* low-cristobalite SiO2(101) carrying 4.9 surface-bound Cl per nm², reaction Cl* + SiMe3(NMe2) → NMe2* + SiMe3Cl (SiMe3(NMe2) = (dimethylamino)trimethylsilane), 1.63 nm² supercell: rev-vdW-DF2//r2SCAN+rVV10 (remark: not checked against measurements) reaction energy with the products still adsorbed, referenced to the separated reactants -0.58 eV, ΔE_rxn (separated reactants → separated products) -0.35 eV, ΔEr for non-interacting reactants going to non-interacting products, with the surface annealed -0.46 eV, gaseous product desorption energy 0.23 eV
* the reaction Ru(CO)2* → Ru(CO)* + CO* on Ru(10-11): r2SCAN+rVV10//rev-vdW-DF2 (remark: this method puts whole depositions too far uphill) energy change of the surface reaction, each species adsorbed on its own 0.04 eV
* the reaction Mo(CH3)* → Mo* + CH3* on Mo(110): RPBE//rev-vdW-DF2 (remark: this method puts whole depositions too far uphill) energy change of the surface reaction, each species adsorbed on its own -0.35 eV